Simulation summary

BaCuCrTe3 in P21/m; MS-PBEl (remark: doubtful: it includes the strain energy of another functional's geometry); formation energy from the elements: -0.8 eV/atom
Hf3S4SeTe in Cm; PET-OMat-S (machine-learned potential) (remark: doubtful: it includes the strain energy of another functional's geometry); formation energy from the elements: -1.4 eV/atom
La2Mn2CGe2 in C2/m; r²SCAN; formation energy from the elements: -0.5 eV/atom
MoCoGe in Pnma; r²SCAN; formation energy from the elements: -0.1 eV/atom